monoclinic HfO2 (space group P21/c), interstitial Hf, charge +1, spin 1/2, about C1 symmetry, nucleus: O with 4 Hf at 2.11 to 2.25 Å, 2.24 Å from the atom with the most spin by DD-PBE0 on HSE06 geometries -> ¹⁷O isotropic hyperfine coupling constant -4.99 MHz, ¹⁷O dipolar hyperfine coupling T (A∥ = a_iso + 2T) -2.12 MHz, ¹⁷O CQ 2.19 MHz, spin density integrated over the atom's Voronoi cell 0.036 electrons
α-quartz SiO2, defect pair of Hf substituting for Si and an O interstitial, charge -1, spin 1/2, about C1 symmetry, nucleus: O with 1 Si at 1.68 Å and 1 Hf at 2.05 Å, part of the defect, 2.05 Å from the atom with the most spin by DD-PBE0 on HSE06 geometries -> ¹⁷O isotropic hyperfine coupling constant -31.5 MHz, ¹⁷O dipolar hyperfine coupling T (A∥ = a_iso + 2T) -74.4 MHz, ¹⁷O CQ -5.11 MHz, spin density integrated over the atom's Voronoi cell 0.426 electrons